Measurements on AlCu (C2/m) find a formation enthalpy of -9.5 kcal/mol (298 K). Calculations on η2-AlCu in C2/m with GGA-PBE yield a formation energy of -0.22 eV/atom.
Calculations on rhombohedral GdCr<sub>3</sub>B<sub>4</sub>O<sub>12</sub> with PBE+U yield a formation energy of -2.83 eV/atom.
Calculations on cubic Li<sub>4</sub>MnF<sub>7</sub> in F-43m with GGA-PBE yield a formation energy of -2.78 eV/atom.
Calculations on Pd2Ni2GeSi3 in Pm with r²SCAN yield a formation energy of -0.40 eV/atom.
Calculations on hexagonal ScZnSi in P-6m2 with GGA-PBE yield a formation energy of -0.51 eV/atom.
With r²SCAN, we obtain for rhombohedral ordered Sn<sub>0.5</sub>Ge<sub>0.5</sub>Se in R-3m a formation energy of -0.27 eV/atom.
Calculations on PdNi3 in C2/m with MACE-MPA-0 (machine-learned potential) yield a formation energy of 0.03 eV/atom.
With r²SCAN, we obtain for CuNbO3 in Cc a formation energy of -2.15 eV/atom.
With r²SCAN, we obtain for orthorhombic Ti<sub>4</sub>Si<sub>3</sub>C in Fmmm a formation energy of -0.15 eV/atom.
Calculations on LaBiAl2O6 in P-3m1 with r²SCAN yield a formation energy of -2.68 eV/atom.
With LDA, we obtain for cubic zirconium monotelluride (ZrTe) in Fm-3m (remark: doubtful: it includes the strain energy of another functional's geometry) a formation energy of -0.59 eV/atom.
With LDA, we obtain for Au4Ga4SSe7 in P3m1 (remark: doubtful: it includes the strain energy of another functional's geometry) a formation energy of 0.06 eV/atom.
With r²SCAN, we obtain for tetragonal Sr2RuSnO6 in I4/m (remark: not the ground state; doubtful: it includes the strain energy of another functional's geometry) a formation energy of -2.26 eV/atom.
Calculations on monoclinic silver aluminium telluride (AgAlTe<sub>2</sub>) in Pm with GGA-PBEsol yield a formation energy of 0.01 eV/atom.
With PW91, we obtain for tetragonal ordered InP<sub>0.25</sub>As<sub>0.75</sub> in I-42m (remark: doubtful: it includes the strain energy of another functional's geometry) a formation energy of -0.23 eV/atom.
With GGA-PBE, we obtain for rhombohedral Ag<sub>2</sub>TaNbO<sub>6</sub> in R3 (remark: doubtful: it includes the strain energy of another functional's geometry) a formation energy of -1.90 eV/atom.